r2SCAN+rVV10 shifted to the HSE06 gap gives Hg2CdSeS2 (Cmc21) a calculated absorption onset relative to the band gap of 0.04 eV, an energy at which direct absorption first reaches 10 per micrometre of 2.30 eV, an α_dir(589 nm) of 9.0 per μm and a theoretical maximum power conversion efficiency of a 0.5 μm thick solar cell from direct absorption of 26.0 %.